Relaxed structures from a DFT study of Re on Ga's site in GaP (F-43m)

They can include metastable forms and reference structures, such as a clean host or a free molecule. Learned potentials proposed many of the starting structures, and made any amorphous part.

A periodic cell (Ga127P128Re, charge +1, net moment 1 μB), relaxed in HSE06:
256
Lattice="-10.9302 10.9302 10.9302 10.9302 -10.9302 10.9302 10.9302 10.9302 -10.9302" pbc="T T T"
Ga 10.905 8.186 -8.186
Ga 8.185 10.894 -8.186
P 6.828 6.829 -6.828
P 9.564 9.562 -6.82
P 6.842 12.3 -6.843
Ga 5.46 5.462 -5.461
Ga 10.923 5.464 -5.466
Ga 8.189 8.191 -5.456
Ga 13.656 8.198 -5.464
Ga 5.469 10.925 -5.47
P 6.827 4.097 -4.096
P 12.295 4.101 -4.101
P 4.096 6.831 -4.097
P 9.562 6.829 -4.096
P 6.83 9.564 -4.096
P 12.295 9.563 -4.095
P 4.104 12.296 -4.104
Ga 5.465 2.732 -2.726
Ga 10.928 2.734 -2.734
Ga 16.385 2.739 -2.739
Ga 2.728 5.471 -2.729
Ga 8.194 5.463 -2.73
Ga 13.659 5.468 -2.734
Ga 5.461 8.197 -2.73
Ga 10.927 8.196 -2.729
Ga 2.735 10.929 -2.735
Ga 8.196 10.929 -2.729
Ga 5.468 13.66 -2.735
Ga 2.739 16.386 -2.74
P 6.834 1.367 -1.365
P 12.294 1.367 -1.367
P 17.75 1.368 -1.365
P 4.092 4.097 -1.366
P 9.563 4.099 -1.366
P 15.026 4.101 -1.367
P 1.365 6.836 -1.365
P 6.827 6.829 -1.366
P 12.295 6.831 -1.365
P 4.098 9.565 -1.366
P 9.562 9.563 -1.365
P 1.367 12.294 -1.368
P 6.831 12.296 -1.365
P 4.099 15.025 -1.368
P 1.367 17.751 -1.368
P 1.323 1.337 -1.324
Re -0.001 0 0
Ga 5.476 0 0
Ga 10.929 0 0
Ga 16.382 0 0
Ga 2.742 2.745 0.025
Ga 8.2 2.734 0.002
Ga 13.658 2.734 -0.001
Ga -0.001 5.476 0
Ga 5.463 5.466 0.006
Ga 10.929 5.465 0
Ga 2.732 8.202 0.002
Ga 8.195 8.196 0.001
Ga -0.001 10.93 0
Ga 5.464 10.93 0
Ga 2.732 13.659 -0.001
Ga -0.001 16.385 0
Ga 5.463 16.395 -0.005
Ga 2.742 19.116 -0.024
P -1.325 1.337 1.324
P 1.323 20.523 1.324
P 6.834 -1.367 1.366
P 12.294 -1.367 1.368
P 4.109 1.368 1.366
P 9.564 1.367 1.368
P 15.024 1.367 1.366
P 1.367 4.11 1.369
P 6.832 4.101 1.367
P 12.295 4.099 1.367
P -1.367 6.836 1.366
P 4.099 6.835 1.368
P 9.563 6.831 1.366
P 1.367 9.566 1.369
P 6.831 9.564 1.366
P -1.369 12.294 1.369
P 4.098 12.296 1.367
P 1.365 15.024 1.366
P -1.37 17.751 1.369
P 4.092 17.763 1.367
Ga 10.928 -2.734 2.734
Ga 16.385 -2.739 2.74
Ga 2.743 0.036 2.744
Ga 8.2 0.001 2.733
Ga 13.658 -0.001 2.733
Ga 0.023 2.745 2.744
Ga 5.473 2.739 2.74
Ga 10.93 2.734 2.734
Ga 16.393 2.732 2.727
Ga -2.731 5.471 2.73
Ga 2.739 5.474 2.74
Ga 8.199 5.468 2.735
Ga 13.664 5.462 2.73
Ga 0.001 8.202 2.734
Ga 5.468 8.201 2.736
Ga 10.931 8.196 2.729
Ga -2.737 10.929 2.736
Ga 2.735 10.931 2.736
Ga 8.196 10.931 2.73
Ga -0.003 13.659 2.734
Ga 5.461 13.663 2.731
Ga -2.741 16.386 2.74
Ga 2.728 16.39 2.73
P 6.827 -4.097 4.097
P 12.295 -4.101 4.102
P 4.086 -1.37 4.088
P 9.563 -1.366 4.099
P 15.026 -1.366 4.1
P 1.364 1.368 4.11
P 6.832 1.366 4.1
P 12.295 1.366 4.099
P -1.368 4.097 4.093
P 4.1 4.101 4.102
P 9.563 4.101 4.102
P 15.031 4.097 4.097
P -4.099 6.831 4.098
P 1.367 6.835 4.101
P 6.833 6.833 4.102
P 12.296 6.829 4.097
P -1.367 9.565 4.1
P 4.104 9.565 4.105
P 9.563 9.563 4.096
P -4.106 12.296 4.105
P 1.365 12.295 4.1
P 6.83 12.296 4.097
P -1.369 15.025 4.101
P 4.096 15.03 4.098
P 1.366 17.763 4.093
Ga 5.46 -5.462 5.462
Ga 10.923 -5.464 5.467
Ga 8.194 -2.73 5.462
Ga 13.659 -2.733 5.468
Ga -0.001 0 5.478
Ga 5.459 0.005 5.461
Ga 10.929 0 5.465
Ga -2.728 2.732 5.467
Ga 2.739 2.739 5.475
Ga 8.199 2.733 5.468
Ga 13.664 2.73 5.462
Ga -5.463 5.462 5.462
Ga 0.004 5.466 5.464
Ga 5.468 5.468 5.469
Ga 10.935 5.464 5.467
Ga -2.731 8.197 5.463
Ga 2.734 8.201 5.469
Ga 8.202 8.198 5.464
Ga -5.471 10.925 5.47
Ga -0.001 10.93 5.466
Ga 5.469 10.935 5.47
Ga -2.736 13.66 5.469
Ga 2.729 13.663 5.463
P 6.828 -6.829 6.829
P 12.296 -6.833 6.838
P 4.095 -4.097 6.829
P 9.561 -4.095 6.83
P 6.824 -1.365 6.826
P 12.295 -1.365 6.831
P -1.367 1.367 6.835
P 4.098 1.366 6.834
P 9.563 1.365 6.831
P -4.098 4.097 6.829
P 1.366 4.101 6.834
P 6.832 4.099 6.833
P 12.297 4.095 6.83
P -6.83 6.829 6.829
P -1.367 6.829 6.829
P 4.101 6.833 6.834
P 9.562 6.833 6.838
P -4.098 9.564 6.831
P 1.365 9.564 6.832
P 6.842 9.56 6.843
P 12.294 9.562 6.821
P -6.844 12.3 6.843
P -1.367 12.296 6.832
P 4.096 12.296 6.831
Ga 10.905 -8.186 8.187
Ga 8.189 -5.456 8.191
Ga 5.46 -2.73 8.195
Ga 10.927 -2.729 8.197
Ga 2.732 0.001 8.201
Ga 8.193 0.001 8.195
Ga 0.001 2.734 8.201
Ga 5.466 2.733 8.2
Ga 10.931 2.729 8.197
Ga -2.731 5.463 8.196
Ga 2.734 5.468 8.201
Ga 8.199 5.46 8.201
Ga -5.457 8.191 8.191
Ga 0 8.196 8.197
Ga 5.463 8.198 8.204
Ga 10.954 8.186 8.187
Ga -8.188 10.894 8.187
Ga -2.731 10.929 8.198
Ga 2.728 10.931 8.198
Ga 8.185 10.966 8.187
P 9.561 -6.821 9.562
P 6.829 -4.095 9.563
P 4.097 -1.366 9.565
P 9.561 -1.364 9.562
P 1.366 1.367 9.565
P 6.83 1.365 9.564
P -1.367 4.099 9.565
P 4.101 4.101 9.565
P 9.563 4.094 9.565
P -4.098 6.829 9.564
P 1.364 6.831 9.564
P 6.836 6.833 9.564
P -6.822 9.562 9.565
P -1.366 9.563 9.563
P 4.094 9.563 9.565
P 9.605 9.593 9.607
Ga 8.186 -8.186 10.906
Ga 5.465 -5.464 10.925
Ga 2.733 -2.734 10.93
Ga 8.196 -2.729 10.929
Ga -0.001 0 10.931
Ga 5.464 0 10.931
Ga -2.735 2.734 10.93
Ga 2.733 2.734 10.931
Ga 8.196 2.729 10.932
Ga -0.001 5.465 10.931
Ga 5.465 5.464 10.936
Ga -2.73 8.196 10.929
Ga 2.728 8.196 10.932
Ga 8.186 8.186 10.955
P 6.836 -6.833 12.297
P 4.101 -4.101 12.297
P 1.366 -1.367 12.296
P 6.83 -1.365 12.297
P -1.368 1.367 12.296
P 4.097 1.366 12.296
P -4.103 4.101 12.297
P 1.365 4.099 12.296
P 6.829 4.095 12.299
P -1.367 6.831 12.297
P 4.096 6.829 12.298
P 6.819 9.562 12.296
Ga 5.466 -2.733 13.661
Ga 2.732 -0.001 13.66
Ga -0.003 2.734 13.66
Ga 5.46 2.73 13.666
Ga -2.736 5.468 13.661
Ga 2.729 5.462 13.665
Ga -5.465 8.198 13.657
P 4.098 -1.366 15.027
P 1.365 1.367 15.026
P -1.368 4.101 15.027
P 4.095 4.097 15.033
Ga 2.739 -2.739 16.387
Ga -0.001 0 16.383
Ga -2.741 2.739 16.387
Ga 2.725 2.732 16.395
P -1.367 1.368 17.751

A periodic cell (Ga127P128Re), relaxed in HSE06:
256
Lattice="-10.9302 10.9302 10.9302 10.9302 -10.9302 10.9302 10.9302 10.9302 -10.9302" pbc="T T T"
Ga 10.923 8.201 -8.201
Ga 8.2 10.924 -8.201
P 6.831 6.831 -6.831
P 12.296 6.836 -6.836
P 9.563 9.563 -6.828
P 6.835 12.296 -6.836
Ga 5.464 5.465 -5.465
Ga 10.928 5.468 -5.467
Ga 8.197 8.197 -5.464
Ga 5.467 10.929 -5.467
P 6.83 4.098 -4.098
P 12.296 4.101 -4.101
P 4.098 6.83 -4.098
P 9.563 6.831 -4.098
P 6.83 9.563 -4.098
P 4.101 12.296 -4.101
Ga 5.464 2.731 -2.731
Ga 10.93 2.733 -2.733
Ga 16.394 2.733 -2.733
Ga 2.731 5.464 -2.731
Ga 8.197 5.464 -2.732
Ga 13.662 5.466 -2.733
Ga 5.464 8.197 -2.732
Ga 10.93 8.198 -2.732
Ga 2.733 10.93 -2.733
Ga 8.197 10.93 -2.732
Ga 5.466 13.662 -2.733
Ga 2.733 16.394 -2.733
P 6.831 1.366 -1.366
P 12.296 1.367 -1.367
P 17.758 1.367 -1.367
P 4.094 4.094 -1.366
P 9.564 4.099 -1.366
P 15.028 4.099 -1.367
P 1.366 6.832 -1.366
P 6.829 6.829 -1.366
P 12.296 6.832 -1.366
P 4.098 9.564 -1.366
P 9.563 9.563 -1.366
P 1.366 12.296 -1.367
P 6.831 12.296 -1.366
P 4.099 15.028 -1.367
P 1.367 17.759 -1.367
P 1.326 1.326 -1.326
Re 0 0 0
Ga 5.464 0 0
Ga 10.93 0 0
Ga 16.395 0 0
Ga 2.729 2.729 0.007
Ga 8.197 2.733 0
Ga 13.662 2.733 0
Ga 0 5.465 0
Ga 5.462 5.463 0.002
Ga 10.93 5.465 0
Ga 2.732 8.198 0
Ga 8.196 8.197 0
Ga 0 10.93 0
Ga 5.465 10.93 0
Ga 2.732 13.663 0
Ga 0 16.396 0
P 1.326 -1.326 1.326
P -1.327 1.326 1.327
P 6.831 -1.366 1.366
P 12.296 -1.367 1.367
P 17.758 -1.367 1.368
P 4.102 1.367 1.367
P 9.564 1.367 1.367
P 15.028 1.366 1.366
P 1.367 4.102 1.368
P 6.832 4.099 1.367
P 12.296 4.099 1.366
P -1.366 6.832 1.366
P 4.099 6.832 1.367
P 9.564 6.832 1.366
P 1.366 9.564 1.367
P 6.831 9.564 1.366
P -1.367 12.296 1.367
P 4.098 12.296 1.366
P 1.366 15.029 1.366
P -1.368 17.758 1.368
Ga 5.464 -2.731 2.731
Ga 10.93 -2.734 2.734
Ga 16.394 -2.733 2.734
Ga 2.729 0.007 2.73
Ga 8.197 0 2.733
Ga 13.662 0 2.733
Ga 0.006 2.729 2.73
Ga 5.466 2.733 2.734
Ga 10.93 2.733 2.734
Ga 16.396 2.731 2.731
Ga -2.732 5.464 2.731
Ga 2.733 5.466 2.734
Ga 8.198 5.466 2.733
Ga 13.663 5.464 2.732
Ga 0 8.198 2.733
Ga 5.466 8.198 2.733
Ga 10.93 8.198 2.733
Ga -2.734 10.93 2.734
Ga 2.733 10.93 2.734
Ga 8.197 10.93 2.733
Ga -0.001 13.663 2.733
Ga 5.464 13.663 2.732
Ga -2.734 16.394 2.734
Ga 2.731 16.396 2.731
P 6.83 -4.098 4.098
P 12.296 -4.101 4.101
P 4.094 -1.366 4.095
P 9.564 -1.366 4.099
P 15.028 -1.367 4.1
P 1.367 1.367 4.102
P 6.832 1.367 4.1
P 12.296 1.366 4.099
P -1.366 4.094 4.095
P 4.099 4.099 4.1
P 9.564 4.101 4.101
P 15.03 4.098 4.098
P -4.098 6.83 4.098
P 1.367 6.832 4.1
P 6.832 6.832 4.1
P 12.297 6.831 4.098
P -1.366 9.564 4.099
P 4.101 9.564 4.101
P 9.564 9.564 4.099
P -4.101 12.296 4.101
P 1.366 12.296 4.099
P 6.831 12.297 4.098
P -1.367 15.028 4.1
P 4.098 15.03 4.098
Ga 5.464 -5.465 5.465
Ga 10.928 -5.468 5.468
Ga 2.731 -2.731 5.464
Ga 8.197 -2.732 5.464
Ga 13.662 -2.733 5.466
Ga 0 0 5.465
Ga 5.462 0.002 5.463
Ga 10.93 0 5.465
Ga -2.732 2.731 5.465
Ga 2.733 2.733 5.466
Ga 8.198 2.733 5.466
Ga 13.663 2.732 5.464
Ga -5.465 5.465 5.465
Ga 0.001 5.463 5.463
Ga 5.465 5.466 5.466
Ga 10.932 5.468 5.468
Ga -2.732 8.197 5.464
Ga 2.733 8.198 5.466
Ga 8.199 8.199 5.466
Ga -5.468 10.929 5.468
Ga 0 10.93 5.465
Ga 5.467 10.932 5.468
Ga -2.734 13.662 5.466
Ga 2.732 13.663 5.464
P 6.831 -6.831 6.831
P 12.296 -6.836 6.836
P 4.098 -4.098 6.83
P 9.563 -4.098 6.831
P 1.366 -1.366 6.832
P 6.829 -1.366 6.83
P 12.296 -1.366 6.832
P -1.366 1.366 6.832
P 4.099 1.367 6.832
P 9.564 1.366 6.832
P -4.098 4.098 6.83
P 1.367 4.099 6.832
P 6.832 4.1 6.832
P 12.297 4.098 6.831
P -6.831 6.831 6.831
P -1.366 6.829 6.83
P 4.1 6.832 6.832
P 9.564 6.836 6.836
P -4.098 9.563 6.831
P 1.366 9.564 6.832
P 6.836 9.564 6.836
P -6.836 12.296 6.836
P -1.367 12.296 6.832
P 4.098 12.297 6.831
Ga 10.923 -8.201 8.201
Ga 8.197 -5.464 8.197
Ga 5.464 -2.732 8.197
Ga 10.93 -2.733 8.198
Ga 2.732 0 8.198
Ga 8.196 0 8.197
Ga 0 2.733 8.198
Ga 5.466 2.733 8.198
Ga 10.93 2.732 8.198
Ga -2.732 5.464 8.197
Ga 2.733 5.466 8.198
Ga 8.199 5.466 8.199
Ga -5.464 8.197 8.197
Ga 0 8.197 8.197
Ga 5.466 8.199 8.199
Ga 10.937 8.201 8.201
Ga -8.201 10.924 8.201
Ga -2.733 10.93 8.198
Ga 2.732 10.93 8.198
Ga 8.201 10.937 8.201
P 9.563 -6.828 9.563
P 6.83 -4.098 9.563
P 4.098 -1.366 9.564
P 9.563 -1.366 9.564
P 1.366 1.367 9.564
P 6.831 1.366 9.564
P -1.366 4.099 9.564
P 4.101 4.101 9.565
P 9.564 4.098 9.564
P -4.098 6.831 9.563
P 1.366 6.832 9.564
P 6.835 6.836 9.564
P -6.829 9.563 9.563
P -1.366 9.563 9.564
P 4.098 9.564 9.564
P 9.604 9.604 9.604
Ga 8.201 -8.201 10.924
Ga 5.467 -5.468 10.929
Ga 2.733 -2.734 10.93
Ga 8.197 -2.733 10.93
Ga 0 0 10.93
Ga 5.465 0 10.93
Ga -2.734 2.733 10.93
Ga 2.733 2.733 10.93
Ga 8.197 2.733 10.931
Ga -5.468 5.467 10.929
Ga 0 5.465 10.93
Ga 5.467 5.468 10.932
Ga -8.201 8.201 10.924
Ga -2.733 8.198 10.93
Ga 2.732 8.198 10.931
Ga 8.201 8.201 10.937
P 6.836 -6.836 12.296
P 4.101 -4.101 12.296
P 1.366 -1.367 12.297
P 6.831 -1.366 12.297
P -1.367 1.367 12.297
P 4.098 1.366 12.297
P -4.101 4.101 12.296
P 1.366 4.099 12.297
P 6.831 4.098 12.297
P -6.836 6.836 12.296
P -1.367 6.832 12.297
P 4.098 6.831 12.297
Ga 5.466 -2.733 13.662
Ga 2.732 0 13.663
Ga -0.001 2.733 13.663
Ga 5.464 2.732 13.664
Ga -2.734 5.466 13.662
Ga 2.732 5.464 13.664
P 4.099 -1.367 15.029
P 1.366 1.366 15.029
P -1.367 4.099 15.029
P 4.098 4.098 15.031
Ga 2.733 -2.733 16.395
Ga 0 0 16.396
Ga -2.734 2.733 16.395
Ga 2.731 2.731 16.396
P 1.367 -1.367 17.759
P -1.368 1.367 17.759

A periodic cell (Ga127P128Re, charge -1, net moment 1 μB), relaxed in HSE06:
256
Lattice="-10.9302 10.9302 10.9302 10.9302 -10.9302 10.9302 10.9302 10.9302 -10.9302" pbc="T T T"
P 12.201 9.616 -9.615
P 9.612 12.2 -9.612
Ga 10.941 8.208 -8.207
Ga 8.204 10.941 -8.205
P 6.833 6.834 -6.833
P 12.295 6.825 -6.825
P 9.561 9.562 -6.835
P 6.823 12.296 -6.823
Ga 5.469 5.469 -5.469
Ga 10.935 5.462 -5.462
Ga 8.202 8.203 -5.47
Ga 13.662 8.193 -5.468
Ga 5.461 10.935 -5.461
Ga 10.928 10.928 -5.477
Ga 8.193 13.662 -5.468
P 6.836 4.102 -4.102
P 12.297 4.094 -4.094
P 4.102 6.836 -4.102
P 9.565 6.832 -4.099
P 6.831 9.565 -4.099
P 4.093 12.298 -4.093
Ga 5.468 2.737 -2.737
Ga 10.931 2.729 -2.729
Ga 16.403 2.725 -2.725
Ga 2.737 5.468 -2.737
Ga 8.201 5.468 -2.734
Ga 13.665 5.463 -2.731
Ga 5.467 8.201 -2.734
Ga 10.932 8.199 -2.735
Ga 2.729 10.931 -2.729
Ga 8.198 10.932 -2.735
Ga 5.462 13.665 -2.73
Ga 2.725 16.404 -2.725
P 6.83 1.367 -1.367
P 12.298 1.364 -1.364
P 17.767 1.365 -1.365
P 4.115 4.115 -1.371
P 9.564 4.098 -1.365
P 15.031 4.097 -1.365
P 1.367 6.83 -1.367
P 6.838 6.838 -1.367
P 12.297 6.831 -1.366
P 4.098 9.564 -1.365
P 9.566 9.566 -1.367
P 1.364 12.298 -1.364
P 6.831 12.297 -1.366
P 4.096 15.032 -1.365
P 1.365 17.769 -1.365
Re 0.061 0.064 -0.062
Ga 5.455 0.002 -0.002
Ga 10.929 0 0
Ga 16.407 -0.002 0.003
Ga 2.746 2.745 -0.009
Ga 8.195 2.733 0
Ga 13.666 2.731 0.003
Ga 19.156 2.699 0.019
Ga 0.002 5.454 -0.002
Ga 5.474 5.474 -0.002
Ga 10.93 5.465 0.001
Ga 16.403 5.455 0.004
Ga 2.733 8.194 0
Ga 8.202 8.202 0.001
Ga 0 10.929 0
Ga 5.465 10.93 0.001
Ga 2.731 13.666 0.003
Ga -0.003 16.408 0.002
Ga 5.455 16.403 0.004
Ga 2.7 19.158 0.019
P 6.826 -1.365 1.365
P 12.297 -1.364 1.364
P 17.764 -1.369 1.369
P 4.093 1.366 1.365
P 9.562 1.367 1.367
P 15.032 1.366 1.366
P 1.366 4.091 1.364
P 6.83 4.099 1.368
P 12.296 4.099 1.367
P 17.771 4.086 1.365
P -1.365 6.826 1.365
P 4.099 6.83 1.368
P 9.564 6.832 1.368
P 1.366 9.562 1.367
P 6.832 9.564 1.368
P -1.364 12.298 1.364
P 4.098 12.297 1.367
P 1.365 15.033 1.366
P -1.369 17.766 1.369
P 4.086 17.771 1.365
Ga 5.457 -2.732 2.732
Ga 10.929 -2.729 2.729
Ga 16.399 -2.728 2.728
Ga 2.7 -0.019 2.703
Ga 8.193 -0.001 2.732
Ga 13.665 0.002 2.732
Ga -0.019 2.699 2.703
Ga 5.457 2.726 2.727
Ga 10.928 2.734 2.735
Ga 16.398 2.732 2.737
Ga -2.733 5.457 2.733
Ga 2.726 5.456 2.727
Ga 8.196 5.465 2.735
Ga 13.661 5.466 2.736
Ga -0.001 8.193 2.731
Ga 5.464 8.196 2.735
Ga 10.929 8.199 2.737
Ga -2.728 10.93 2.728
Ga 2.734 10.929 2.735
Ga 8.198 10.929 2.737
Ga 0.002 13.666 2.732
Ga 5.466 13.662 2.736
Ga -2.728 16.4 2.727
Ga 2.732 16.399 2.737
P 6.828 -4.098 4.098
P 12.297 -4.092 4.092
P 4.086 -1.365 4.09
P 9.562 -1.366 4.098
P 15.029 -1.365 4.099
P 1.365 1.365 4.093
P 6.828 1.366 4.098
P 12.296 1.367 4.1
P -1.365 4.086 4.09
P 4.096 4.096 4.098
P 9.564 4.102 4.103
P 15.028 4.1 4.1
P -4.098 6.828 4.098
P 1.366 6.828 4.098
P 6.832 6.832 4.102
P 12.296 6.832 4.102
P -1.366 9.562 4.098
P 4.101 9.564 4.103
P 9.565 9.565 4.104
P -4.092 12.297 4.091
P 1.366 12.296 4.099
P 6.832 12.296 4.102
P -1.365 15.03 4.099
P 4.099 15.028 4.1
Ga 5.467 -5.468 5.468
Ga 10.932 -5.457 5.457
Ga 8.196 -2.734 5.466
Ga 13.664 -2.729 5.463
Ga 5.455 -0.004 5.458
Ga 10.929 0 5.465
Ga 2.725 2.725 5.457
Ga 8.194 2.731 5.464
Ga 13.66 2.735 5.468
Ga -5.468 5.467 5.468
Ga -0.004 5.455 5.458
Ga 5.462 5.462 5.463
Ga 10.926 5.473 5.475
Ga -2.734 8.196 5.466
Ga 2.731 8.194 5.464
Ga 8.198 8.198 5.473
Ga -5.456 10.932 5.456
Ga 0 10.929 5.465
Ga 5.472 10.927 5.475
Ga -2.729 13.664 5.463
Ga 2.735 13.661 5.467
P 6.833 -6.834 6.834
P 12.301 -6.815 6.815
P 4.099 -4.1 6.832
P 9.562 -4.1 6.831
P 1.366 -1.366 6.828
P 6.827 -1.366 6.829
P 12.295 -1.366 6.832
P -1.367 1.366 6.828
P 4.096 1.365 6.829
P 9.563 1.366 6.832
P -4.1 4.1 6.833
P 1.365 4.096 6.829
P 6.83 4.098 6.831
P 12.295 4.101 6.834
P -6.834 6.833 6.834
P -1.366 6.827 6.829
P 4.098 6.83 6.831
P 9.565 6.841 6.844
P -4.1 9.562 6.831
P 1.366 9.563 6.832
P 6.84 9.565 6.844
P -6.814 12.301 6.814
P -1.366 12.295 6.832
P 4.101 12.296 6.834
Ga 10.939 -8.186 8.185
Ga 8.203 -5.474 8.204
Ga 5.466 -2.736 8.199
Ga 10.93 -2.736 8.198
Ga 2.731 -0.003 8.194
Ga 8.195 -0.002 8.196
Ga -0.003 2.731 8.195
Ga 5.463 2.731 8.195
Ga 10.927 2.736 8.199
Ga -2.736 5.466 8.199
Ga 2.73 5.463 8.195
Ga 8.193 5.468 8.199
Ga -5.473 8.203 8.204
Ga -0.002 8.195 8.196
Ga 5.468 8.193 8.199
Ga 10.911 8.228 8.231
Ga -8.183 10.939 8.183
Ga -2.736 10.93 8.197
Ga 2.736 10.928 8.199
Ga 8.226 10.911 8.23
P -9.528 12.328 9.529
P 9.566 -6.839 9.565
P 6.832 -4.102 9.565
P 4.098 -1.367 9.564
P 9.563 -1.368 9.564
P 1.364 1.364 9.563
P 6.831 1.366 9.564
P -1.368 4.098 9.564
P 4.093 4.094 9.563
P 9.564 4.103 9.565
P -4.102 6.832 9.565
P 1.366 6.831 9.564
P 6.824 6.824 9.565
P -6.838 9.566 9.564
P -1.368 9.563 9.564
P 4.102 9.564 9.565
P 9.614 9.615 9.66
Ga 2.734 -2.735 10.932
Ga 8.199 -2.738 10.931
Ga 0 0 10.931
Ga 5.465 -0.001 10.93
Ga -2.735 2.734 10.932
Ga 2.729 2.729 10.929
Ga 8.198 2.736 10.928
Ga -0.001 5.465 10.93
Ga 5.462 5.462 10.926
Ga -2.737 8.199 10.931
Ga 2.735 8.198 10.928
Ga 8.206 8.207 10.919
P 4.101 -4.103 12.296
P 1.366 -1.367 12.298
P 6.832 -1.368 12.296
P -1.368 1.367 12.298
P 4.098 1.365 12.297
P -4.104 4.102 12.296
P 1.365 4.098 12.297
P 6.831 4.099 12.295
P -1.368 6.832 12.296
P 4.099 6.831 12.295
Ga 5.464 -2.735 13.664
Ga 2.733 0 13.666
Ga 0 2.733 13.666
Ga 5.467 2.734 13.659
Ga -2.735 5.465 13.664
Ga 2.734 5.467 13.659
P 4.099 -1.368 15.03
P 1.367 1.367 15.031
P -1.368 4.099 15.03
P 4.102 4.102 15.024
Ga 2.726 -2.727 16.404
Ga 0.002 0.002 16.406
Ga -2.728 2.726 16.404
Ga 2.737 2.737 16.393
P 1.366 -1.364 17.768
P -1.365 1.366 17.768
